Simulation summary

| compound | symmetry | case | theory | remark | surface energy [J/m2] | expt. |
|---|---|---|---|---|---|---|
| diaspore (HAlO2) | Pnma | (010) surface, 7.1 Å film | r²SCAN | doubtful: it includes the strain energy of another functional's geometry | 1.9 | HAlO2 (boehmite, Cmcm): mean surface energy 0.5 J/m² (surface enthalpy) |
| PdSeS | Pca21 | (100) surface plane, 11.6 Å thick film | r²SCAN | doubtful: it includes the strain energy of another functional's geometry | 0.6 | - |
| Te | P3121 | (0001) surface plane, 11.9 Å thick film | PBE | doubtful: it includes the strain energy of another functional's geometry | 0.3 | - |
| tetragonal BaO2 | I4/mmm | (001) surface plane, 13.5 Å thick film | MACE-MPA-0 (machine-learned potential) | - | 0.4 | - |
| Ti3Sn | Pm-3m | (111) surface plane, 4.8 Å thick film | revPBE | doubtful: it includes the strain energy of another functional's geometry | 1.4 | - |
| AgMg3 | P63/mmc | (0001) surface plane, 9.7 Å thick film | PBEsol | - | 0.8 | - |
| wurtzite ZnTe | - | (10-10) surface plane, 14.8 Å thick film | MACE-MPA-0 (machine-learned potential) | - | 0.2 | ZnTe (F-43m): surface energy 0.56 J/m² ((110) face, fracture energy, fracture experiments) |
| Ti3Cu2Al | Pmmn | (010) surface, 12.5 Å film | LDA | - | 2.3 | - |
| CdSbS2Br | C2/m | (010) surface plane, 7.8 Å thick film | r2SCAN+D3(BJ) | doubtful: it includes the strain energy of another functional's geometry | 0.4 | - |
| CdHgSSe | R3m | (11-20) surface, 6.5 Å film | LDA | doubtful: it includes the strain energy of another functional's geometry | 0.5 | - |
| InGaAlAs3 | P3m1 | (11-20) surface plane, 4.1 Å thick film | revTPSS | doubtful: it includes the strain energy of another functional's geometry | 0.5 | - |
| ordered Hf0.25Ti0.75 | P4/mmm | (110) surface plane, 8.5 Å thick film | LDA | doubtful: it includes the strain energy of another functional's geometry | 2.0 | - |
| CsICl2 | R-3m | (11-20) surface, 15.0 Å film | PBEsol | doubtful: it includes the strain energy of another functional's geometry | 0.1 | - |
| PtPdSi2 | P21/m | (010) surface plane, 3.6 Å thick film | PET-OMat-S (machine-learned potential) | - | 1.1 | - |
| Ni2AuSn | Cmcm | (001) surface plane, 8.6 Å thick film | vdW-DF-cx | doubtful: it includes the strain energy of another functional's geometry | 1.5 | - |
| ordered Mg0.25Cd0.75Te | R3m | (11-20) surface plane, 9.2 Å thick film | PET-OMat-S (machine-learned potential) | - | 0.2 | - |
| ordered Mg0.5Zn0.5O | R-3m | (11-20) surface plane, 8.9 Å thick film | TPSS | doubtful: it includes the strain energy of another functional's geometry | 1.9 | - |
| monoclinic ZrO2 | - | (001) surface plane, 10.6 Å thick film | PBEsol | doubtful: it includes the strain energy of another functional's geometry | 1.5 | ZrO2 (monoclinic, P21/c): mean surface energy 2.9 J/m² (surface enthalpy, hydrated surface, averaged over facets, calorimetry on nanoparticles) |
| Si2CGe | P3m1 | (11-20) surface plane, 8.6 Å thick film | SevenNet-0 (machine-learned potential) | - | 0.5 | - |
| CsCl-type HfOs | - | (110) surface plane, 6.8 Å thick film | MACE-MPA-0 (machine-learned potential) | - | 2.4 | - |
| InSb | - | (110) surface plane, 9.4 Å thick film | PET-OMat-S (machine-learned potential) | - | 0.3 | - |
| SrCu2Ga | R-3m | (11-20) surface, 8.5 Å film | PBE+D3(BJ) | doubtful: it includes the strain energy of another functional's geometry | 1.2 | - |
| ilmenite-type LiNbO3 | R-3 | (10-11) surface plane, 4.3 Å thick film | rev-vdW-DF2 | doubtful: it includes the strain energy of another functional's geometry | 1.0 | - |
| niccolite (NiAs) | - | (10-10) surface plane, 6.2 Å thick film | PBEsol | - | 1.1 | - |